Computed values

gas-phase reaction VI4 → VI3 + I by PBE0-D3(BJ) => V-I bond length to the leaving ligand in the reactant 2.486 Å, Wiberg-Mayer bond order to the leaving group (total) 1.11, relaxed stretching force constant of the bond being broken 178 N/m, Bader fragment charge of the leaving ligand before dissociation -0.36 e, D_e to unrelaxed fragments 223 kJ mol⁻¹
Ge (Fd-3m), (111) CTB, 2×10²⁰ h⁺/cm³ in the valence band by HSE06 on r2SCAN geometries (remark: not checked against measurements; the cell has little or no gap) => planar fault energy 30.1 mJ/m²
antifluorite Rh₂P by PBEsol => a-axis lattice constant 5.484 Å; vs observed: a = 5.51 Å (fluorite type)
a-In₂O₃, In atom (bonded to 6 O; 2.72 Å from the defect) (the lower in coupling of 2 such) at interstitial H (charge +1; as a hydroxyl; nearest metals In at 2.7 Å, In at 2.7 Å, In at 2.7 Å, In at 2.8 Å and In at 2.9 Å) by HSE06 on r2SCAN geometries (remark: such values missed their lab check, which had only other elements; a learned potential made the glass; the sign means little, as η is near 1) => QCC C_Q for In-115 -173 MHz
gas-phase dissociative ionization e⁻ + GaMeI → GaMe + I⁺ + 2 e⁻ by ωB97M-V//ωB97X-D3(BJ) (remark: not checked against measurements) => thermodynamic threshold energy at 0 K 11.91 eV
amorphous InGaZnO4 of low density (4.75 g/cm³), Zn atom (bonded to 4 O; 3.67 Å from the defect) at an O vacancy (charge 0; the missing O was bonded to 1 In, 2 Ga and 1 Zn; nearest metals Ga at 1.6 Å, In at 2.1 Å, Ga at 2.2 Å, Zn at 2.5 Å and Ga at 2.9 Å) by r2SCAN (remark: not checked against measurements; a learned potential made the glass; with the core hole its sign may differ) => Zn 1s binding energy shift without final-state effects, relative to the Zn average in the defect-free film -0.38 eV, defect-induced initial-state shift in the Zn 1s binding energy of the same atom -0.20 eV
Cd-doped wurtzite ZnO with Cd on 4.17% of cation sites, fully relaxed Zn₄₆Cd₂O₄₈ supercell, one special quasi-random structure by PBEsol (remark: not checked against measurements) => kt² 7.1 %
Ir(acac)(CO)2 adsorbed on Ir(111) precovered with 11.2 Al per nm², 1.61 nm² cell, acac: acetylacetonate by r2SCAN+rVV10//rev-vdW-DF2 (remark: the same calculation in rev-vdW-DF2 missed its lab check on clean surfaces; the surface itself rearranges; a bond is so stretched that an adsorbate may be little more than its pieces; the layer rearranges into a higher form than its reference, and a lower one may exist; it may split as it lands; the search may have missed a lower arrangement of the layer) => E_ads (negative if bound) -4.43 eV
gaseous SiF3(OSiH3), name: trifluoro(siloxy)silane by CCSD(T)//ωB97X-D3(BJ) (remark: not checked against measurements; the ion is at best metastable) => adiabatic electron affinity (EA_a) -0.63 eV, anion vertical electron detachment energy (VEDE) 2.03 eV
a free-standing (111) film of 5 cation layers cut from polar orthorhombic (Pca21) ZrO2, polar axis c, with 4 × (O added as a peroxide) on each face per 46 Å² cell by r2SCAN+rVV10 (remark: not checked against measurements) => mean bond length of peroxide O bound to 3 cations (at the polarization's positive face) 2.20 Å, mean Bader charge of peroxide O bound to 3 cations (at the polarization's positive face) -0.80 e
NaSn₂As₂ (R-3m), structure optimized with r2SCAN by HSE06 (remark: without dispersion, so weakly bound layers or chains may lie too far apart) => G/A (ballistic) across (0001) 0.153 ×10¹⁵ S/m², G/A (ballistic) across (10-10) 0.233 ×10¹⁵ S/m², G/A (ballistic) across (11-20) 0.237 ×10¹⁵ S/m², G/A (ballistic) across (10-11) 0.230 ×10¹⁵ S/m²
scission of COOH* into CO₂* and H* on the (011) face of PtSi terminated by Si (axes b < a < c) by harmonic transition-state theory on r2SCAN+rVV10//rev-vdW-DF2 (remark: the same calculation in rev-vdW-DF2 missed its lab check on barriers) => log10 of the forward rate constant in s⁻¹ at 200 °C 5.8, log10 of the forward rate constant in s⁻¹ at 300 °C 6.8, log10 of the forward rate constant in s⁻¹ at 400 °C 7.5, base-10 logarithm of the per-site reverse rate constant in s⁻¹ at 300 °C and unit coverages 0.3